At the DFT-LDA level, Ca3Rh in Pnma shows an average DOS within approximately ±0.4 eV of the Fermi level of 0.552 states/eV per atom.
According to AM05, Ba6GaSb2 (barium gallium antimonide) in P31m, #157 has an average DOS within approximately ±0.4 eV of the Fermi level of 1.032 states/eV per atom.
At the r2SCAN meta-GGA level, Ru at the Zr position (site 2 of 2) in HfZr2TiN4 (hafnium zirconium titanium nitride) in P3m1, #156 (1 in 8) shows an average DOS within approximately ±0.4 eV of the Fermi level of 0.294 states/eV per atom.
According to DFT (PBEsol), Co substituting for Ti in Ti2AlC MAX phase in P63/mmc (1 in 16) has an average DOS within approximately ±0.4 eV of the Fermi level of 0.508 states/eV per atom.
According to AM05, CaIn2Ge2 (calcium indium germanide) in P-3m1, #164 has an average DOS within approximately ±0.4 eV of the Fermi level of 0.163 states/eV per atom.
At the MS-PBEl level, Sr2PdNiAs4 (strontium palladium nickel arsenide) in Pm, #6 (remark: doubtful: the average over energy may be far from the value at the Fermi level itself, and can even change the other way) shows an average DOS within approximately ±0.4 eV of the Fermi level of 0.379 states/eV per atom.
According to HSE06 hybrid DFT, O at the N position (next to 5 Ti and 1 Zr) in ZrTi2Nb2N5 (zirconium titanium niobium nitride) in I4mm, #107 (1 in 25) has an average DOS within approximately ±0.4 eV of the Fermi level of 0.315 states/eV per atom.
According to r2SCAN+rVV10, NbRhAs2 (niobium rhodium arsenide) in Pnma, #62 has an average DOS within approximately ±0.4 eV of the Fermi level of 0.457 states/eV per atom.
According to DFT-LDA, a neutral vacant Mg site (site 7 of 7) in Mg-Ga-Sn compound Mg14GaSn in Amm2, #38 (32-atom cell) has an average DOS within approximately ±0.4 eV of the Fermi level of 0.344 states/eV per atom.
According to r2SCAN meta-GGA, Pb at the Sb position in Zr6PtSb2 (zirconium platinum antimonide) in P31m, #157 (1 in 12) has an average DOS within approximately ±0.4 eV of the Fermi level of 0.678 states/eV per atom.
According to r2SCAN+rVV10, Ti5Ge3 (titanium germanide) in P63/mcm, #193 has an average DOS within approximately ±0.4 eV of the Fermi level of 0.662 states/eV per atom.
According to DFT (PBEsol), a neutral Ti-on-Ru antisite (next to 6 Ru, 4 Sc and 4 Ti) in ScTi2Ru3 in P4/mmm (54-atom cell) has an average DOS within approximately ±0.4 eV of the Fermi level of 0.487 states/eV per atom.
At the rVV10 level, Ag substituting for Mg (12-fold site) in Mg2Rh in P-62m (1 in 18) shows an average DOS within approximately ±0.4 eV of the Fermi level of 0.376 states/eV per atom.
At the DFT (PBEsol) level, Pd at the Co position in Pu-Co compound PuCo2 in Fd-3m, #227 (1 in 16) (remark: doubtful) shows an average DOS within approximately ±0.4 eV of the Fermi level of 2.264 states/eV per atom, a DOS spin polarization near EF of 74.53 %, a total magnetic moment per cell of 26.44 Bohr magnetons and a largest local spin magnetic moment μ_spin of 4.524 Bohr magnetons.
According to HSE06 hybrid DFT, a neutral vacant Zr site in Sc-Zr-Al compound ScZr2Al in P4/mmm, #123 (32-atom cell) has an average DOS within approximately ±0.4 eV of the Fermi level of 0.853 states/eV per atom.
At the HSE12 level, Mo substituting for Au in L10 AuCu in P4/mmm (1 in 16) shows an average DOS within approximately ±0.4 eV of the Fermi level of 0.234 states/eV per atom.
According to HISS, the Ba-Pd-Zn compound Ba4PdZn3 in Pmm2, #25 has an average DOS within approximately ±0.4 eV of the Fermi level of 0.686 states/eV per atom.
At the r2SCAN+D3(BJ)-ATM level, P at the O position (next to 1 Nb and 2 V) in VNbO4 (vanadium niobium oxide) in I-4m2, #119 (1 in 20) (remark: doubtful: the average over energy may be far from the value at the Fermi level itself, and can even change the other way) shows an average DOS within approximately ±0.4 eV of the Fermi level of 0.204 states/eV per atom.
According to r2SCAN meta-GGA, Zn at the Cu position (site 2 of 4) in Ag-Cu compound Ag3Cu4 in I4mm, #107 (25% Zn) has an average DOS within approximately ±0.4 eV of the Fermi level of 0.284 states/eV per atom.
At the SG4 level, Ge3Si8Sn3 in P1, #1 shows an average DOS within approximately ±0.4 eV of the Fermi level of 0.081 states/eV per atom.
According to HSE06 hybrid DFT, a neutral S interstitial in Ca3Sc3ZnS8 (calcium scandium zinc sulfide) in R-3m, #166 (60-atom cell) has an average DOS within approximately ±0.4 eV of the Fermi level of 0.224 states/eV per atom.
At the BEEF-vdW level, the Mg-La-Ir compound Mg4LaIr2 in P42/mnm, #136 shows an average DOS within approximately ±0.4 eV of the Fermi level of 0.415 states/eV per atom.
At the DFT-LDA level, Y3Mn2Ge7 in P2/m shows an average DOS within approximately ±0.4 eV of the Fermi level of 0.580 states/eV per atom.
According to vdW-DF3-opt1, SbSc3Se2 in C2/c, #15 has an average DOS within approximately ±0.4 eV of the Fermi level of 0.561 states/eV per atom.
According to DFT (PBEsol), W at the Ti position (4-fold site) in ZrTi2NiSi4 (zirconium titanium nickel silicide) in Pm, #6 (25% W) has an average DOS within approximately ±0.4 eV of the Fermi level of 0.532 states/eV per atom.
According to DFT (PBEsol), the Ti-Mo compound TiMo11 in Cmmm, #65 has an average DOS within approximately ±0.4 eV of the Fermi level of 0.575 states/eV per atom, a GH of 118.5 GPa, a Young's modulus (Voigt–Reuss–Hill average) of 309.3 GPa, a ν (Hill average) of 0.306, a speed of sound (longitudinal, polycrystalline) of 6.512 km/s and a polycrystalline transverse sound velocity of 3.445 km/s.
At the DFT (PBEsol) level, the Ti-Ta-Cr compound TiTaCr4 in F-43m, #216 shows an average DOS within approximately ±0.4 eV of the Fermi level of 0.774 states/eV per atom.
According to DFT (PBEsol), Cu at the Ni position (4-fold site) in La2RuNi3Si4 (lanthanum ruthenium nickel silicide) in P-4m2, #115 (16.7% Cu) has an average DOS within approximately ±0.4 eV of the Fermi level of 0.534 states/eV per atom.
According to DFT-LDA, a neutral N vacancy (site 1 of 3) in Ti8N4O in P-4m2 (26-atom cell) has an average DOS within approximately ±0.4 eV of the Fermi level of 0.659 states/eV per atom.
According to DFT (PBEsol), CrWN2 in Pmm2 (under -1.6% of biaxial strain in the (001) plane ({10-10} on the underlying hexagonal axes)) has an average DOS within approximately ±0.4 eV of the Fermi level of 0.613 states/eV per atom.
According to HSE06 hybrid DFT, neutral Sn on the Ag site (site 1 of 3) in Ag-In-Sn compound Ag3In4Sn in P3m1, #156 (32-atom cell) has an average DOS within approximately ±0.4 eV of the Fermi level of 0.357 states/eV per atom.
At the r2SCAN+rVV10 level, the Y-Ga-Al compound Y2Ga3Al3 in R-3m, #166 shows an average DOS within approximately ±0.4 eV of the Fermi level of 0.332 states/eV per atom.